Crystal	Symmetry	System	Method	Result
Ga3Mn2Ti3	P-62m, No. 189	-	r²SCAN	formation energy per atom -0.31 eV/atom
InMgY2	P4/mmm, No. 123	-	r²SCAN	ε_2 at 3 eV excluding the intraband (Drude) term 13; ε_2 at 5 eV excluding the intraband (Drude) term 5.8
RbLuO2	R-3m	-	GW (G0W0 from r²SCAN)	theoretical bandgap energy 5.81 eV
SnAuCe	P6_3mc, No. 186	-	r²SCAN	average Bader volume per Ce atom 21.9 Å3; average Bader volume per Au atom 27.9 Å3; average Bader volume per Sn atom 26.4 Å3
NbRhTe2	P21/c	-	r²SCAN+rVV10	NN Rh–Te separation 2.60 Å; NN Rh–Nb separation 2.73 Å
MnCo2Ge	P4/mmm, No. 123	-	r²SCAN	Co-3d N(E_F) per eV per Co atom 0.32; Mn-3d N(E_F) per eV per Mn atom 0.32; Ge-4s N(E_F) per eV per Ge atom 0.072; Ge-4p N(E_F) per eV per Ge atom 0.093
Zn3Ti2Sc	P4/mmm, No. 123	-	r²SCAN	CIELAB lightness L* 77; CIE a* 1; CIELAB b* 2; chroma C* 2
Cr2MnSe2S2	F-43m, No. 216	-	r²SCAN	average Bader charge of Mn 1.19 e; average Bader charge of Cr 1.35 e; average Bader charge of Se -0.89 e; average Bader charge of S -1.06 e
FeMn3KO8	Cm, No. 8	-	HSE	theoretical direct band gap 2.70 eV
La2Pd4SnSb3	P-4m2	119Sn Mössbauer spectrum	r²SCAN	isomer shift at Sn nuclei (CaSnO3 or SnO2 standard) 2.03 mm/s; tin quadrupole splitting Δ 1.47 mm/s; electric field gradient V_zz at Sn -17.7 ×10²¹ V/m²; η of the EFG at Sn 0.00
ErPtSi	Pnma	-	r²SCAN	bare Drude plasma energy 4.25 eV; lowest of the three principal unscreened plasma energies 3.51 eV; first (lowest) plasmon energy 16.96 eV; solar absorptance α_s (opaque) 48 %; T_vis of a 10 nm film 34 %; hyperbolic bandwidth 0.00 eV
Ga2TiZr2	Immm, No. 71	-	r²SCAN	electric field gradient V_zz at Zr -4.47 ×10²¹ V/m²; η of the EFG at Zr 0.96; magnitude of the Zr quadrupole coupling constant 19.0 MHz; highest-frequency Zr NQR line 5.07 MHz; electric field gradient V_zz at Ti -1.62 ×10²¹ V/m²; η of the EFG at Ti 0.61
C11H7AuIN	P-1, No. 2	-	r²SCAN+rVV10	2p-projected electron count per C site in the occupied bands 2.8; occupied C 2p band center relative to the valence band maximum -4.84 eV; 5p-projected electron count per I site in the occupied bands 5.5; occupied I 5p band center relative to the valence band maximum -1.24 eV
SnIn14Mg	Amm2, No. 38	-	r²SCAN	plasma frequency ω_p 6.71 eV; rms electron group velocity at E_F 10.6 ×10⁵ m/s; resistivity–mean free path product (ρλ) 12.4 ×10⁻¹⁶ Ω m²; smallest principal plasma frequency 6.56 eV; ω_p,max 6.87 eV; ρλ product along the best axis 12.2 ×10⁻¹⁶ Ω m²
V2TaP	Cmcm, No. 63	-	r²SCAN	ε_2 at 0.5 eV excluding the intraband (Drude) term 77; ε_2 at 0.75 eV excluding the intraband (Drude) term 49; ε_2 at 1 eV excluding the intraband (Drude) term 40; ε_2 at 1.25 eV excluding the intraband (Drude) term 35; ε_2 at 1.5 eV excluding the intraband (Drude) term 28; ε_2 at 2 eV excluding the intraband (Drude) term 24
K3NaW2O8	C2/c	-	r²SCAN	NN W–O separation 1.78 Å; NN Na–O separation 2.38 Å; NN K–O separation 2.56 Å